Calculated properties

Compound & Symmetry & Method & Result \\
\hline
Ca2Ir3As4 & Fmmm & DFT (r2SCAN) & worst-axis ρ_0λ 31.5 ×10⁻¹⁶ Ω m² \\
Mg-Zn-In compound Mg3ZnIn12 & P4/mmm & DFT (r2SCAN) & worst-axis ρ_0λ 12.7 ×10⁻¹⁶ Ω m² \\
ScNbNi14 & P4/mmm & DFT (r2SCAN) & worst-axis ρ_0λ 22.2 ×10⁻¹⁶ Ω m²; degree of spin polarization of the current 44 % \\
La2Ag3AuZn4 & P-4m2 & DFT (r2SCAN) & worst-axis ρ_0λ 25.7 ×10⁻¹⁶ Ω m² \\
Mg-Al compound Mg3Al8 & C2/m & DFT (r2SCAN) & worst-axis ρ_0λ 8.23 ×10⁻¹⁶ Ω m² \\
Mn-Fe-Pt compound Mn6FePt & P4/mmm & DFT (r2SCAN) & worst-axis ρ_0λ 18.1 ×10⁻¹⁶ Ω m²; degree of spin polarization of the current 31 % \\
strontium palladium arsenide SrPd5As2 & Immm & DFT (r2SCAN) & worst-axis ρ_0λ 19.3 ×10⁻¹⁶ Ω m² \\
TaNiTe2 & P21/c & r2SCAN+rVV10 & worst-axis ρ_0λ 84.4 ×10⁻¹⁶ Ω m² \\